Relaxed structures from a DFT study of these cases:
- H2O adsorbed on a full inhibitor layer of butylphosphonic acid (bound by BuPO3H2 → PC4H10O3* + ½ H2; 4.8 per nm²) on bare Pt(111)
- the reaction C4H10O3P* + H2O → BuPO3H2 + OH* at a full inhibitor layer of butylphosphonic acid (bound by BuPO3H2 → PC4H10O3* + ½ H2; 4.8 per nm²) on bare Pt(111)

They can include metastable forms and reference structures, such as a clean host or a free molecule. Learned potentials proposed many of the starting structures, and made any amorphous part.

A slab (C32H82O25P8Pt100), relaxed in r2SCAN+rVV10 with the first 50 atoms held:
247
Lattice="13.878 0 0 -6.939 12.0187 0 0 0 30" pbc="T T F"
Pt 0 1.602 6
Pt 2.776 1.602 6
Pt 5.551 1.602 6
Pt 8.327 1.602 6
Pt 11.102 1.602 6
Pt -1.388 4.006 6
Pt 1.388 4.006 6
Pt 4.163 4.006 6
Pt 6.939 4.006 6
Pt 9.715 4.006 6
Pt -2.776 6.41 6
Pt 0 6.41 6
Pt 2.776 6.41 6
Pt 5.551 6.41 6
Pt 8.327 6.41 6
Pt -4.163 8.814 6
Pt -1.388 8.814 6
Pt 1.388 8.814 6
Pt 4.163 8.814 6
Pt 6.939 8.814 6
Pt -5.551 11.217 6
Pt -2.776 11.217 6
Pt 0 11.217 6
Pt 2.776 11.217 6
Pt 5.551 11.217 6
Pt 1.388 0.801 8.266
Pt 4.163 0.801 8.266
Pt 6.939 0.801 8.266
Pt 9.715 0.801 8.266
Pt 12.49 0.801 8.266
Pt 0 3.205 8.266
Pt 2.776 3.205 8.266
Pt 5.551 3.205 8.266
Pt 8.327 3.205 8.266
Pt 11.102 3.205 8.266
Pt -1.388 5.609 8.266
Pt 1.388 5.609 8.266
Pt 4.163 5.609 8.266
Pt 6.939 5.609 8.266
Pt 9.715 5.609 8.266
Pt -2.776 8.012 8.266
Pt 0 8.012 8.266
Pt 2.776 8.012 8.266
Pt 5.551 8.012 8.266
Pt 8.327 8.012 8.266
Pt -4.163 10.416 8.266
Pt -1.388 10.416 8.266
Pt 1.388 10.416 8.266
Pt 4.163 10.416 8.266
Pt 6.939 10.416 8.266
Pt 0.018 0.03 10.515
Pt 2.795 0.002 10.534
Pt 8.326 0.023 10.531
Pt 11.11 0 10.487
Pt -1.363 2.403 10.548
Pt 4.159 2.4 10.52
Pt 6.953 2.388 10.522
Pt 9.711 2.399 10.521
Pt -2.747 4.815 10.529
Pt 0.034 4.793 10.546
Pt 5.532 4.795 10.497
Pt 8.34 4.82 10.482
Pt -4.126 7.204 10.535
Pt -1.387 7.196 10.525
Pt 1.385 7.218 10.52
Pt 4.156 7.2 10.482
Pt 6.955 7.231 10.517
Pt -2.771 9.624 10.521
Pt 0.02 9.607 10.532
Pt 2.767 9.615 10.513
Pt 5.578 9.609 10.518
Pt 8.326 9.612 10.518
Pt -1.398 11.996 10.52
Pt 1.373 2.418 10.604
Pt 2.771 4.764 10.578
Pt 6.971 4.023 12.718
Pt 2.792 6.399 12.747
Pt 5.565 6.417 12.739
Pt 4.168 8.806 12.737
Pt 5.536 11.21 12.748
Pt 2.765 1.618 12.786
Pt 5.56 1.584 12.754
Pt 11.108 1.603 12.771
Pt -1.389 4.002 12.802
Pt 9.745 4.011 12.755
Pt -0.002 6.413 12.774
Pt 8.326 6.416 12.767
Pt -4.162 8.815 12.766
Pt -1.377 8.809 12.762
Pt -5.545 11.211 12.751
Pt 0.02 11.224 12.77
Pt 2.792 11.225 12.764
Pt 4.212 3.996 12.926
Pt 1.404 8.811 12.95
Pt -0.012 1.56 13.017
Pt 8.326 1.615 12.989
Pt -2.787 6.427 12.998
Pt 6.934 8.818 12.965
Pt -2.768 11.208 12.971
Pt 1.352 4.043 13.076
H 9.552 3.6 14.908
C 4.629 3.86 14.939
C -0.015 1.159 15.046
H 5.565 3.303 15.043
C 1.652 8.862 15
C 6.976 8.86 15.026
C -2.651 11.046 15.024
C 8.41 1.785 15.059
C 1.432 4.337 15.128
C -2.715 6.444 15.063
H 13.808 0.072 15.164
H 2.651 9.284 15.153
H -2.585 9.972 15.233
H 0.425 10.626 15.206
H 3.811 3.243 15.329
H 2.408 4.795 15.259
H 0.246 6.135 15.289
H -1.795 6.991 15.292
H 1.667 7.822 15.34
H 7.234 7.843 15.336
H 7.82 9.514 15.274
H 5.335 10.259 15.284
H -1.696 11.505 15.297
H 9.197 1.083 15.354
H 7.45 1.429 15.442
H 0.987 1.467 15.355
H 7.88 3.861 15.392
H -2.573 5.398 15.355
H 3.962 5.884 15.39
H -4.138 8.038 15.376
H -1.269 2.857 15.539
C 8.733 3.188 15.542
H 5.696 5.656 15.47
H -4.749 11.267 15.523
H 3.117 0.735 15.61
H 1.463 3.331 15.555
H 4.922 8.583 15.623
C 4.736 5.168 15.696
H 9.099 6.432 15.704
C 5.72 9.33 15.73
C 0.621 9.684 15.741
H 11.849 1.301 15.809
C 0.413 5.198 15.845
C -3.882 7.059 15.805
H -0.339 9.155 15.79
C -3.773 11.675 15.816
C 12.803 1.838 15.892
H -0.56 4.707 15.908
H 5.112 1.942 16.359
C 9.24 3.27 16.992
H 2.049 10.621 17.029
O 5.682 1.689 17.091
H 9.975 4.078 17.055
H 1.839 6.14 17.147
C 1.135 10.028 17.139
H 9.774 2.345 17.221
C 4.611 4.898 17.192
C 6.026 9.58 17.208
C -0.588 1.883 17.346
C 0.928 5.543 17.254
C -3.514 7.249 17.283
H -2.631 7.896 17.336
H 6.765 10.386 17.286
C -3.512 11.451 17.307
H 0.367 2.418 17.37
H 3.704 4.312 17.376
H -0.169 11.742 17.405
H 5.444 4.268 17.517
H -3.504 10.38 17.524
H -2.499 11.801 17.508
H -0.404 7.226 17.579
H 6.499 8.692 17.639
H -5.008 8.781 17.598
H 4.295 10.827 17.617
H -0.388 0.868 17.704
H 1.942 0.975 17.704
H -3.233 6.289 17.729
H 1.416 9.114 17.673
H 7.629 4.449 17.839
H 1.215 4.625 17.781
H 3.626 6.727 17.814
H 5.386 6.84 17.771
H 5.136 1.855 17.894
H -1.844 3.551 17.889
C 0.119 10.833 17.945
H 7.416 2.715 18.047
C 8.163 3.512 18.046
C 4.55 6.175 18.014
H 4.058 9.133 18.037
C 4.795 9.943 18.031
C -0.089 6.31 18.096
C 9.244 7.885 18.104
H -0.797 10.258 18.129
C 2.426 0.146 18.229
H 8.393 7.202 18.219
C 12.321 2.574 18.294
H -0.994 5.715 18.255
H 11.401 2 18.414
H -5.31 11.51 18.594
O 4.07 2.076 19.249
O 2.125 11.981 19.388
P 0.754 11.362 19.536
P 3.219 0.905 19.649
P 8.841 3.683 19.703
O 9.85 4.812 19.736
P 0.471 6.827 19.736
O 1.572 7.864 19.652
O -2.811 9.151 19.725
P 5.236 10.354 19.725
O 6.22 11.467 19.736
H 3.989 3.673 19.792
P 4.676 5.821 19.772
P -4.119 8.411 19.758
H 9.27 1.48 19.855
O 0.568 3.191 19.901
P -0.914 2.876 19.955
O 6.756 0.436 20.131
O 9.624 2.392 20.072
O 3.764 4.6 20.09
H -2.956 10.84 20.133
H 3.237 11.154 20.133
O 6.103 5.726 20.168
H -1.356 8.083 20.167
H 1.121 9.281 20.199
H 5.815 0.189 20.293
H 11.292 4.313 20.281
H 0.814 4.665 20.293
H 9.747 6.243 20.317
H 3.076 7.296 20.261
O -5.19 9.44 20.274
O -2.798 11.812 20.306
O 5.909 9.068 20.371
H 12.889 0.759 20.49
H 1.559 2.033 20.472
O -1.634 4.125 20.532
H 7.023 4.586 20.548
O 1.01 5.631 20.535
O 4.011 7.049 20.518
O -0.799 7.338 20.492
H 7.781 9.127 20.455
O 0.719 10.154 20.513
O 3.927 10.538 20.54
H 5.275 8.351 20.6
O 2.148 1.254 20.714
O 7.674 3.82 20.705
O 9.724 7.183 20.697
O 12.643 1.668 20.865

A slab (C32H82O25P8Pt100), relaxed in r2SCAN+rVV10 with the first 50 atoms held:
247
Lattice="13.878 0 0 -6.939 12.0187 0 0 0 30" pbc="T T F"
Pt 0 1.602 6
Pt 2.776 1.602 6
Pt 5.551 1.602 6
Pt 8.327 1.602 6
Pt 11.102 1.602 6
Pt -1.388 4.006 6
Pt 1.388 4.006 6
Pt 4.163 4.006 6
Pt 6.939 4.006 6
Pt 9.715 4.006 6
Pt -2.776 6.41 6
Pt 0 6.41 6
Pt 2.776 6.41 6
Pt 5.551 6.41 6
Pt 8.327 6.41 6
Pt -4.163 8.814 6
Pt -1.388 8.814 6
Pt 1.388 8.814 6
Pt 4.163 8.814 6
Pt 6.939 8.814 6
Pt -5.551 11.217 6
Pt -2.776 11.217 6
Pt 0 11.217 6
Pt 2.776 11.217 6
Pt 5.551 11.217 6
Pt 1.388 0.801 8.266
Pt 4.163 0.801 8.266
Pt 6.939 0.801 8.266
Pt 9.715 0.801 8.266
Pt 12.49 0.801 8.266
Pt 0 3.205 8.266
Pt 2.776 3.205 8.266
Pt 5.551 3.205 8.266
Pt 8.327 3.205 8.266
Pt 11.102 3.205 8.266
Pt -1.388 5.609 8.266
Pt 1.388 5.609 8.266
Pt 4.163 5.609 8.266
Pt 6.939 5.609 8.266
Pt 9.715 5.609 8.266
Pt -2.776 8.012 8.266
Pt 0 8.012 8.266
Pt 2.776 8.012 8.266
Pt 5.551 8.012 8.266
Pt 8.327 8.012 8.266
Pt -4.163 10.416 8.266
Pt -1.388 10.416 8.266
Pt 1.388 10.416 8.266
Pt 4.163 10.416 8.266
Pt 6.939 10.416 8.266
Pt 0.022 0.03 10.515
Pt 2.797 0 10.537
Pt 8.323 0.014 10.521
Pt -1.362 2.402 10.543
Pt 4.16 2.398 10.519
Pt 6.955 2.385 10.524
Pt 9.712 2.398 10.518
Pt -2.75 4.813 10.523
Pt 0.032 4.795 10.545
Pt 5.534 4.791 10.501
Pt 8.337 4.817 10.483
Pt -4.131 7.205 10.533
Pt -1.392 7.198 10.526
Pt 1.384 7.217 10.521
Pt 4.158 7.198 10.482
Pt 6.955 7.23 10.517
Pt -5.551 9.613 10.518
Pt -2.771 9.625 10.526
Pt 0.018 9.6 10.534
Pt 2.767 9.609 10.511
Pt 5.579 9.608 10.518
Pt -1.4 11.993 10.523
Pt 4.173 12.017 10.485
Pt 1.376 2.42 10.603
Pt 2.771 4.765 10.575
Pt 6.973 4.011 12.73
Pt 2.791 6.401 12.744
Pt 5.565 6.411 12.738
Pt 4.171 8.802 12.736
Pt 5.539 11.209 12.747
Pt 2.764 1.614 12.784
Pt 5.564 1.578 12.755
Pt 11.107 1.604 12.765
Pt -1.398 4.002 12.795
Pt 9.732 4 12.759
Pt -0.008 6.417 12.773
Pt 8.321 6.405 12.767
Pt -4.161 8.811 12.767
Pt -1.382 8.807 12.771
Pt -5.544 11.211 12.755
Pt 0.015 11.216 12.766
Pt 2.794 11.216 12.752
Pt 4.206 3.986 12.922
Pt -0.014 1.566 13.006
Pt 8.337 1.602 12.964
Pt -2.797 6.411 12.977
Pt 1.402 8.813 12.961
Pt 6.936 8.816 12.962
Pt -2.771 11.205 12.996
Pt 1.343 4.053 13.071
C 4.584 3.839 14.943
C -0.021 1.205 15.04
C 8.49 1.586 15.024
C -2.752 6.37 15.038
C 1.685 8.88 15.009
C 7.006 8.877 15.021
H 5.49 3.239 15.052
C 1.43 4.388 15.117
H 2.68 9.32 15.139
C -2.649 11.072 15.055
H 13.794 0.121 15.179
H 9.437 1.076 15.23
H 9.113 3.658 15.208
H 2.409 4.843 15.231
H 0.426 10.616 15.249
H 0.981 1.513 15.347
H 3.74 3.265 15.339
H -2.647 5.314 15.311
H 0.259 6.198 15.287
H -1.821 6.885 15.291
H 1.73 7.84 15.348
H 7.25 7.858 15.337
H 7.865 9.517 15.25
H -2.635 10.001 15.287
H 5.386 10.302 15.288
H -1.668 11.486 15.309
H 7.67 0.957 15.382
H 5.73 5.597 15.427
H 4.005 5.896 15.364
H -4.113 8.01 15.376
H -1.27 2.92 15.493
H 3.188 0.829 15.565
H 1.462 3.387 15.556
H 9.05 6.423 15.641
H -4.724 11.389 15.593
C 8.448 2.937 15.709
H 7.439 3.357 15.66
C 4.754 5.155 15.676
H 4.961 8.639 15.67
C 5.771 9.377 15.742
H 11.842 1.373 15.8
C 0.431 5.264 15.846
C -3.908 7.007 15.776
C 0.661 9.683 15.781
C -3.73 11.783 15.839
C -1.08 1.909 15.869
H -0.544 4.781 15.942
H -0.285 9.134 15.866
H 5.312 1.916 16.456
H 2.112 10.66 17.016
H 1.912 6.194 17.097
O 5.93 1.761 17.177
C 8.892 2.776 17.171
H 9.978 2.86 17.204
C 4.646 4.93 17.18
C 0.995 5.612 17.236
C 6.123 9.649 17.206
C 1.22 10.041 17.161
H 6.872 10.449 17.245
C -0.587 1.983 17.319
H 0.36 2.531 17.327
C -3.537 7.131 17.257
H -2.586 7.668 17.322
C -3.451 11.656 17.342
H 3.725 4.381 17.403
H 8.644 1.768 17.517
H 5.466 4.282 17.5
H -0.103 11.726 17.503
H -2.42 11.97 17.512
H 5.484 6.873 17.648
H -0.282 7.328 17.638
H -4.848 8.817 17.581
H 6.603 8.764 17.636
H -3.492 10.606 17.645
H -0.366 0.977 17.687
H 2.171 1.343 17.66
H 8.312 4.804 17.729
H -3.366 6.139 17.69
H 1.549 9.133 17.677
H 4.41 10.912 17.654
H 1.286 4.69 17.752
H 3.728 6.794 17.802
H -1.855 3.648 17.875
H 5.393 1.914 17.986
C 4.654 6.233 17.965
C 0.217 10.812 18.017
C 8.235 3.781 18.114
C 0.027 6.394 18.123
C 9.313 7.892 18.095
H 4.187 9.227 18.12
C 4.925 10.035 18.066
C 2.528 0.465 18.21
H 7.175 3.537 18.194
H -0.682 10.217 18.223
C 12.324 2.671 18.274
H -0.888 5.82 18.306
H 8.397 7.315 18.26
H 11.414 2.086 18.414
H -5.295 11.919 18.518
O 4.31 2.2 19.33
O 9.156 0.004 19.442
O 1.787 7.884 19.641
O -2.463 8.787 19.581
P 0.879 11.34 19.6
P 3.319 1.133 19.68
P 4.88 5.949 19.727
P -3.889 8.373 19.704
P 5.432 10.475 19.733
O 6.423 11.586 19.701
O 0.624 3.256 19.796
H 4.251 3.788 19.844
P 8.927 3.805 19.782
P 0.673 6.856 19.751
H 9.294 1.559 19.868
P -0.861 2.965 19.918
O 9.986 4.887 19.875
O 9.654 2.467 20.088
O 4.028 4.715 20.142
O 6.33 5.894 20.054
O 6.84 0.37 20.223
H 0.973 4.693 20.238
H 3.273 7.406 20.218
H -1.237 7.958 20.183
H 1.313 9.263 20.225
O -4.703 9.653 20.199
H 3.417 11.255 20.171
H -2.497 4.422 20.332
H 5.912 0.097 20.372
H 1.585 2.247 20.399
H 9.768 6.309 20.438
O 6.148 9.219 20.38
O -2.826 11.947 20.356
H 13.02 0.853 20.451
O -1.529 4.212 20.541
O 1.268 5.631 20.469
O 4.225 7.183 20.461
H 8.247 9.5 20.455
H -3.352 11.139 20.505
H 7.15 4.744 20.595
O -0.531 7.364 20.585
H 5.544 8.474 20.592
O 0.918 10.13 20.568
O 4.149 10.693 20.582
O 2.243 1.532 20.713
O 9.655 7.272 20.739
O 12.727 1.75 20.829
O 7.776 3.966 20.801

A slab (C32H80O24P8Pt100), relaxed in r2SCAN+rVV10 with the first 50 atoms held:
244
Lattice="13.878 0 0 -6.939 12.0187 0 0 0 30" pbc="T T F"
Pt 0 1.602 6
Pt 2.776 1.602 6
Pt 5.551 1.602 6
Pt 8.327 1.602 6
Pt 11.102 1.602 6
Pt -1.388 4.006 6
Pt 1.388 4.006 6
Pt 4.163 4.006 6
Pt 6.939 4.006 6
Pt 9.715 4.006 6
Pt -2.776 6.41 6
Pt 0 6.41 6
Pt 2.776 6.41 6
Pt 5.551 6.41 6
Pt 8.327 6.41 6
Pt -4.163 8.814 6
Pt -1.388 8.814 6
Pt 1.388 8.814 6
Pt 4.163 8.814 6
Pt 6.939 8.814 6
Pt -5.551 11.217 6
Pt -2.776 11.217 6
Pt 0 11.217 6
Pt 2.776 11.217 6
Pt 5.551 11.217 6
Pt 1.388 0.801 8.266
Pt 4.163 0.801 8.266
Pt 6.939 0.801 8.266
Pt 9.715 0.801 8.266
Pt 12.49 0.801 8.266
Pt 0 3.205 8.266
Pt 2.776 3.205 8.266
Pt 5.551 3.205 8.266
Pt 8.327 3.205 8.266
Pt 11.102 3.205 8.266
Pt -1.388 5.609 8.266
Pt 1.388 5.609 8.266
Pt 4.163 5.609 8.266
Pt 6.939 5.609 8.266
Pt 9.715 5.609 8.266
Pt -2.776 8.012 8.266
Pt 0 8.012 8.266
Pt 2.776 8.012 8.266
Pt 5.551 8.012 8.266
Pt 8.327 8.012 8.266
Pt -4.163 10.416 8.266
Pt -1.388 10.416 8.266
Pt 1.388 10.416 8.266
Pt 4.163 10.416 8.266
Pt 6.939 10.416 8.266
Pt 0.019 0.029 10.513
Pt 2.794 0.002 10.534
Pt 8.323 0.018 10.525
Pt -1.362 2.404 10.536
Pt 4.165 2.398 10.521
Pt 6.961 2.386 10.537
Pt 9.709 2.4 10.515
Pt -2.757 4.815 10.521
Pt 0.031 4.799 10.541
Pt 5.534 4.786 10.512
Pt 8.328 4.817 10.488
Pt -4.14 7.207 10.531
Pt -1.396 7.201 10.523
Pt 1.384 7.22 10.523
Pt 4.157 7.195 10.484
Pt 6.948 7.229 10.521
Pt -2.775 9.627 10.526
Pt 0.016 9.604 10.535
Pt 2.764 9.608 10.512
Pt 5.575 9.605 10.518
Pt 8.322 9.612 10.519
Pt -1.398 11.998 10.521
Pt 4.171 12.014 10.481
Pt 1.376 2.424 10.598
Pt 2.774 4.765 10.578
Pt 11.104 1.605 12.745
Pt 2.79 6.4 12.748
Pt 5.556 6.404 12.749
Pt 4.164 8.799 12.739
Pt 5.535 11.208 12.743
Pt 2.76 1.619 12.78
Pt 5.566 1.582 12.761
Pt -1.407 4.007 12.786
Pt 6.969 4.009 12.756
Pt 9.723 4.001 12.76
Pt -0.014 6.422 12.769
Pt 8.311 6.404 12.77
Pt -4.168 8.815 12.768
Pt -1.39 8.812 12.772
Pt -5.55 11.21 12.753
Pt 0.015 11.218 12.769
Pt 2.791 11.215 12.752
Pt 4.203 3.975 12.946
Pt -0.014 1.568 12.988
Pt 8.335 1.603 12.997
Pt -2.804 6.412 12.96
Pt 1.395 8.815 12.966
Pt 6.927 8.817 12.966
Pt -2.773 11.21 12.979
Pt 1.336 4.058 13.063
C -0.042 1.23 15.025
C 8.685 1.598 15.035
C 4.505 3.783 14.982
C -2.784 6.405 15.019
C 1.642 8.912 15.017
C 6.973 8.912 15.026
C -2.624 11.204 15.038
H 9.735 1.899 15.118
H 5.357 3.119 15.132
C 1.397 4.427 15.105
H -0.047 0.146 15.178
H 2.364 4.908 15.221
H 0.187 6.212 15.237
H 2.644 9.331 15.157
H 0.404 10.673 15.193
H -1.651 11.662 15.243
H 3.054 0.909 15.34
H 3.616 3.266 15.348
H -2.724 5.352 15.314
H 4.035 5.876 15.337
H -1.84 6.894 15.276
H -4.104 8.093 15.269
H 7.843 9.54 15.252
H -2.576 10.151 15.338
H 5.384 10.377 15.26
H 8.613 0.552 15.351
H 0.931 1.599 15.355
H -1.402 2.878 15.397
H 7.633 3.459 15.423
H 1.654 7.877 15.375
H 7.193 7.893 15.358
H 5.731 5.479 15.491
H 1.446 3.433 15.559
H 9.016 6.537 15.597
H 4.915 8.728 15.65
H 11.795 1.292 15.721
C 4.721 5.098 15.7
C -3.929 7.103 15.716
C 5.741 9.447 15.728
H -4.665 11.401 15.729
C 12.713 1.887 15.805
C 0.37 5.288 15.811
H -0.336 9.221 15.839
C 0.621 9.751 15.757
C -3.711 11.94 15.791
C 7.833 2.496 15.913
H -0.596 4.784 15.898
H 6.861 2.03 16.111
H 9.47 3.355 17.001
H 2.076 10.717 17.002
H 1.827 6.246 17.069
C 1.156 10.139 17.137
C 8.586 2.748 17.227
C 4.523 4.927 17.203
C 0.908 5.666 17.204
C -3.575 7.284 17.193
C 6.076 9.723 17.196
H 6.84 10.509 17.243
C 3.65 0.114 17.251
H 4.557 0.73 17.267
C -0.735 2.032 17.266
H 0.188 2.619 17.292
H -2.606 7.79 17.252
H 3.554 4.457 17.396
H -4.781 9.063 17.448
H -0.081 11.899 17.408
H -0.368 7.395 17.549
H 2.162 1.657 17.602
H 8.952 1.791 17.614
H 5.265 4.228 17.595
H 5.441 6.855 17.581
H 6.528 8.832 17.64
H 4.373 11.014 17.607
H -0.488 1.052 17.685
H -2.066 3.682 17.708
H 1.187 4.756 17.745
H -3.455 6.306 17.671
H 3.685 6.855 17.726
H 1.433 9.239 17.695
H -3.017 11.167 17.692
H 7.358 4.395 17.941
C 4.586 6.266 17.929
C 0.16 10.973 17.943
C -4.592 8.118 17.969
C 4.871 10.135 18.035
C 2.575 0.779 18.11
C -0.078 6.466 18.055
H 8.33 7.597 18.08
H 4.125 9.334 18.086
H -0.781 10.432 18.102
C 12.112 2.724 18.151
H -1 5.898 18.222
H 1.74 0.104 18.326
H 11.205 2.125 18.264
C 7.745 3.434 18.3
H 6.882 2.82 18.586
O 4.259 2.452 19.436
O 9.064 0.093 19.467
O -2.54 8.971 19.531
O 9.649 4.928 19.587
O 1.645 7.968 19.599
P -3.961 8.528 19.607
P 0.775 11.445 19.567
P 3.25 1.384 19.664
O 0.361 3.374 19.719
P 4.791 6.085 19.711
P 0.531 6.939 19.694
P 5.359 10.587 19.708
O 6.306 11.735 19.686
P -1.124 3.079 19.805
P 8.645 3.813 19.814
H 4.143 3.931 19.903
H 9.175 1.635 20.014
H 11.089 4.518 20.101
O 6.241 6.07 20.053
H -1.36 8.091 20.11
O 6.73 0.476 20.178
H 0.762 4.785 20.192
O 3.943 4.883 20.191
H 9.586 6.408 20.19
H 3.173 7.548 20.152
H 1.165 9.336 20.153
O -4.8 9.761 20.163
H 3.333 11.318 20.169
O 3.991 0.139 20.338
H 5.793 0.226 20.317
H 1.396 2.373 20.305
O 9.452 2.561 20.261
O 6.113 9.348 20.348
H 12.806 1.004 20.418
O -1.829 4.345 20.355
O 1.101 5.708 20.423
O 4.136 7.365 20.367
H 8.146 9.584 20.39
O -0.687 7.45 20.503
O 0.754 10.204 20.49
H -3.503 11.371 20.486
O 2.083 1.702 20.631
O 9.596 7.347 20.56
H 5.524 8.59 20.55
O 4.067 10.747 20.556
O 12.445 1.892 20.749
H 7.019 4.926 20.686
O 7.613 4.13 20.921

A slab (C28H71O22P7Pt100), relaxed in r2SCAN+rVV10 with the first 50 atoms held:
228
Lattice="13.878 0 0 -6.939 12.0187 0 0 0 30" pbc="T T F"
Pt 0 1.602 6
Pt 2.776 1.602 6
Pt 5.551 1.602 6
Pt 8.327 1.602 6
Pt 11.102 1.602 6
Pt -1.388 4.006 6
Pt 1.388 4.006 6
Pt 4.163 4.006 6
Pt 6.939 4.006 6
Pt 9.715 4.006 6
Pt -2.776 6.41 6
Pt 0 6.41 6
Pt 2.776 6.41 6
Pt 5.551 6.41 6
Pt 8.327 6.41 6
Pt -4.163 8.814 6
Pt -1.388 8.814 6
Pt 1.388 8.814 6
Pt 4.163 8.814 6
Pt 6.939 8.814 6
Pt -5.551 11.217 6
Pt -2.776 11.217 6
Pt 0 11.217 6
Pt 2.776 11.217 6
Pt 5.551 11.217 6
Pt 1.388 0.801 8.266
Pt 4.163 0.801 8.266
Pt 6.939 0.801 8.266
Pt 9.715 0.801 8.266
Pt 12.49 0.801 8.266
Pt 0 3.205 8.266
Pt 2.776 3.205 8.266
Pt 5.551 3.205 8.266
Pt 8.327 3.205 8.266
Pt 11.102 3.205 8.266
Pt -1.388 5.609 8.266
Pt 1.388 5.609 8.266
Pt 4.163 5.609 8.266
Pt 6.939 5.609 8.266
Pt 9.715 5.609 8.266
Pt -2.776 8.012 8.266
Pt 0 8.012 8.266
Pt 2.776 8.012 8.266
Pt 5.551 8.012 8.266
Pt 8.327 8.012 8.266
Pt -4.163 10.416 8.266
Pt -1.388 10.416 8.266
Pt 1.388 10.416 8.266
Pt 4.163 10.416 8.266
Pt 6.939 10.416 8.266
Pt 0.007 0.023 10.507
Pt 2.768 0.021 10.488
Pt 5.563 -0.001 10.481
Pt 8.332 0.017 10.53
Pt -1.366 2.397 10.535
Pt 4.168 2.406 10.523
Pt 6.971 2.39 10.542
Pt 9.712 2.397 10.513
Pt -2.767 4.813 10.513
Pt 0.027 4.796 10.538
Pt 5.534 4.786 10.513
Pt 8.326 4.823 10.487
Pt -1.403 7.189 10.531
Pt 1.376 7.216 10.522
Pt 4.151 7.195 10.484
Pt 6.941 7.224 10.522
Pt -2.784 9.61 10.506
Pt 0.011 9.607 10.524
Pt 2.759 9.605 10.512
Pt 5.574 9.6 10.514
Pt 4.167 12.006 10.483
Pt 1.369 2.429 10.603
Pt 2.774 4.765 10.577
Pt -4.146 7.227 10.586
Pt 8.331 9.593 10.564
Pt 11.108 1.59 12.749
Pt 2.775 6.396 12.749
Pt 4.144 8.795 12.742
Pt -5.552 11.224 12.737
Pt 5.531 11.202 12.744
Pt -2.758 11.253 12.74
Pt 2.769 1.619 12.784
Pt 5.563 1.591 12.773
Pt -1.408 3.985 12.778
Pt 6.961 4 12.759
Pt 9.713 3.98 12.755
Pt -0.032 6.412 12.772
Pt 5.543 6.398 12.752
Pt 8.296 6.395 12.77
Pt -1.387 8.815 12.751
Pt 0 11.226 12.776
Pt 2.78 11.204 12.758
Pt -4.158 8.84 12.897
Pt 1.377 8.811 12.948
Pt -0.002 1.557 12.996
Pt 8.341 1.59 13.001
Pt 4.2 3.984 12.96
Pt -2.82 6.365 12.964
Pt 6.895 8.81 12.967
Pt 1.335 4.047 13.06
O -3.939 9.102 14.87
C 0.043 1.162 15.029
C 8.701 1.553 15.037
C 4.489 3.813 15.001
C -2.857 6.219 15.023
C 1.488 8.895 15.007
C 6.836 8.855 15.033
H -3.47 9.944 14.969
H 9.719 1.946 15.144
C 1.387 4.432 15.098
H 0.143 0.079 15.154
H 5.352 3.168 15.155
H 2.305 5.006 15.205
H -0.015 6.079 15.236
H 2.435 9.405 15.212
H 5.299 10.375 15.223
H 0.11 10.558 15.188
H 8.717 0.495 15.321
H 3.607 3.272 15.345
H -2.324 5.299 15.264
H 4.011 5.912 15.334
H -2.248 7.084 15.301
H 9.08 7.086 15.345
H 6.99 7.815 15.34
H 1.576 7.858 15.347
H 7.732 9.426 15.29
H 0.979 1.615 15.364
H -1.457 2.671 15.421
H 7.541 3.327 15.479
H 4.743 8.735 15.54
H 1.536 3.45 15.555
H 9.134 5.338 15.617
H 5.69 5.501 15.607
H 11.872 1.026 15.68
C 4.665 5.126 15.738
C 9.691 6.275 15.743
H -0.573 9.012 15.669
C 5.593 9.418 15.682
C 0.347 9.611 15.703
C 12.734 1.693 15.808
C 0.278 5.179 15.803
C 7.75 2.34 15.913
H -0.619 4.561 15.891
H 6.79 1.817 15.998
H 1.622 6.263 17.083
C 0.749 9.928 17.143
H 1.627 10.582 17.118
H 9.262 3.172 17.19
C 4.347 4.939 17.221
C 0.758 5.6 17.201
C 9.98 6.564 17.232
C 5.842 9.651 17.176
C -0.779 1.84 17.288
C 8.387 2.523 17.297
H 3.369 4.462 17.325
H -2.965 7.126 17.291
H 8.717 8.297 17.298
H 6.591 10.441 17.298
H 0.098 2.488 17.37
H -0.69 11.527 17.423
H 4.081 10.889 17.474
H 11.603 3.365 17.611
H -0.65 7.223 17.57
H 6.279 8.752 17.622
H -0.493 0.876 17.716
H 8.75 1.554 17.655
H 5.061 4.243 17.668
H 1.115 4.714 17.737
H 3.473 6.865 17.691
H 1.061 9.012 17.655
H 10.137 5.631 17.782
H 5.234 6.847 17.759
C 8.917 7.417 17.919
H 3.842 9.198 17.91
C 4.567 10.018 17.932
C -0.357 10.619 17.941
H 7.045 4.079 17.988
C -0.305 6.298 18.047
C 4.338 6.259 17.983
C 11.956 2.448 18.102
H 7.972 6.882 18.066
H -1.236 9.978 18.078
H 11.1 1.77 18.164
H -1.186 5.661 18.169
C 7.434 3.114 18.331
H 6.574 2.456 18.5
O -2.949 8.425 19.444
O 1.515 11.882 19.43
P -4.391 8.053 19.516
P 4.904 10.455 19.644
P 0.217 11.129 19.563
O 0.033 3.269 19.742
P 0.26 6.705 19.721
O 1.318 7.817 19.657
O 5.758 11.667 19.701
P -1.46 2.933 19.779
O 9.196 4.573 19.799
P 4.33 6.005 19.766
O -5.246 9.341 19.841
P 8.193 3.449 19.931
H 2.815 11.083 20.037
H 8.669 1.285 20.089
H 0.351 4.232 20.078
H 10.652 4.28 20.08
O 3.335 4.856 20.081
H -1.741 7.665 20.095
O 6.076 0.094 20.166
O -2.212 4.217 20.186
H 2.365 5.115 20.239
O 5.713 5.751 20.234
H 2.807 7.565 20.175
H 0.742 9.065 20.196
H 7.732 9.178 20.17
O 5.666 9.245 20.315
H 12.36 0.876 20.437
O 8.96 2.188 20.409
O 0.866 5.462 20.362
H 9.101 6.068 20.363
O 3.77 7.342 20.408
O 3.542 10.505 20.405
O -0.981 7.154 20.53
H 5.056 8.501 20.533
O 0.268 9.927 20.523
O 9.094 7.033 20.629
H 6.485 4.542 20.739
H -1.545 11.682 20.696
O 12.098 1.81 20.776
O 7.063 3.73 20.947
